Computed values

[r2SCAN ΔSCF] wurtzite BeO [P6₃mc, No. 186], nearest-neighbor F_O–Hᵢ pair, charge 0, atom: Be with 1 F at 1.56 Å and 3 O at 1.62 Å, 1.6 Å from the defect (remark: such values missed their lab check, which had only other elements; functionals differ on Be's initial-state shifts): initial-state part of the Be 1s shift (relative to the perfect crystal) = 0.26 eV, final-state (screening) part of the Be 1s shift (relative to the perfect crystal) = 0.16 eV
[r2SCAN ΔSCF] wurtzite GaN [P6₃mc, No. 186], nearest-neighbor Be_Ga–P_N pair, charge +1, atom: Be with 3 N at 1.68 to 1.73 Å and 1 P at 2.14 Å, part of the defect (remark: such values missed their lab check, which had only other elements; functionals differ on Be's initial-state shifts): initial-state part of the Be 1s shift (relative to Be on Ga's site at charge -1) = 0.73 eV, final-state (screening) part of the Be 1s shift (relative to Be on Ga's site at charge -1) = -0.05 eV